cubic perovskite LaAlO3, uniaxial strain ∥ [110]: -1.5% by r²SCAN+D3(BJ) -> CBM effective mass 0.53 m_e
anatase (TiO2), biaxially strained by -3% in the (110) plane, cell otherwise fixed by r²SCAN+rVV10 -> CBM effective mass 0.56 m_e [lab value: unstrained TiO2 (anatase, I41/amd): electron mass 1 m_e (smallest effective mass, slightly oxygen-deficient)]
Mo2SeS3, freestanding sheet, uniaxial Δa/a_0 = -1.6%, with a the shortest lattice vector by PW91 -> CBM effective mass 0.66 m_e
GaAl4As5 in #8, uniaxial strain ∥ [001]: -3% by mBJ (remark: doubtful) -> CBM effective mass 0.36 m_e
MgSn5O6 in #99, biaxially strained by -1.5% in the (001) plane by vdW-DF-cx (remark: doubtful: the gap is so narrow that the bands may be inverted) -> CBM effective mass 0.37 m_e
Ge2Y2Te5 in #164, uniaxial strain ∥ [1-100]: -1% by LDA -> CBM effective mass 0.68 m_e
SnSi5C6 in #156, uniaxial strain ∥ [0001]: +2.4% by GFN1-xTB (tight binding) -> CBM effective mass 0.85 m_e
Ca2ZrSnO6 in Amm2 by BLYP -> CBM effective mass 0.56 m_e
LaLuAl2O6 in #44 by WC -> CBM effective mass 0.85 m_e
YSc2InN4 in #139 by r2SCAN -> CBM effective mass 0.36 m_e
GeSiO4 in Pc, +1.5% uniaxial strain along [010], other dimensions held by PBE -> CBM effective mass 0.63 m_e
Tl4SnS4 in #215 by PBEsol -> CBM effective mass 0.37 m_e
WMo3S8 in Pmm2, +2% biaxial strain in the (010) plane by rSCAN -> CBM effective mass 0.60 m_e
TiGeSiO6 in P2, -3% uniaxial strain along [010] by GLLB-SC (remark: doubtful) -> CBM effective mass 4.47 m_e
scheelite-type HfGeO4 by LAK -> CBM effective mass 0.78 m_e
Al2SeS in R3m by PBE+D3(BJ) -> CBM effective mass 0.47 m_e
InGaO3 in #148, biaxially strained by +2.4% in the (0001) plane, cell otherwise fixed by PBE -> CBM effective mass 0.16 m_e
Cs3ClBr2 in P-6m2 by PBEsol+D3(BJ) -> CBM effective mass 0.38 m_e
Sc2YN3 in #71 by r2SCAN (remark: doubtful) -> CBM effective mass 0.23 m_e
PbHgZn2Te4 in #8 by PBEsol -> CBM effective mass 0.37 m_e
calcite (CaCO3), biaxially strained by -0.8% in the (0001) plane by r²SCAN+D4 -> CBM effective mass 1.87 m_e
ScAl3N4 in #8, biaxially strained by +2% in the (100) plane, cell otherwise fixed by PBE -> CBM effective mass 0.29 m_e
CdZnTe2 in #25, biaxially strained by +1.5% in the (001) plane by PBEsol -> CBM effective mass 0.06 m_e
Li2NbBiO6 in R3 by r2SCAN -> CBM effective mass 0.67 m_e
W4Se5Te3 in P3m1, -1.5% uniaxial strain along [1-100] by PBE+D3(BJ) (remark: doubtful) -> CBM effective mass 0.44 m_e
TiGe2O6 in #5, uniaxial strain ∥ [001]: -1.5% by PBEsol -> CBM effective mass 1.30 m_e
AgAlO2 in #166 by mBJ -> CBM effective mass 0.43 m_e
KBiZr2O6 in Fm-3m by r2SCAN (remark: doubtful) -> CBM effective mass 0.28 m_e
Cu2GaAlS4 in I-4, +2.25% biaxial strain in the (001) plane, other dimensions held by PBE -> CBM effective mass 0.16 m_e
bütschliite K2CaC2O6, biaxially strained by -1.5% in the (0001) plane, cell otherwise fixed by LDA -> CBM effective mass 1.01 m_e
α-quartz SiO2 by PBEsol -> CBM effective mass 0.50 m_e [lab value: SiO2 (amorphous): electron mass 0.5 m_e (film, tunnelling effective mass, thermally grown thin oxide, Fowler-Nordheim tunnelling)]
GaAl2N3 in #156, biaxially strained by -2% in the (0001) plane by LDA -> CBM effective mass 0.31 m_e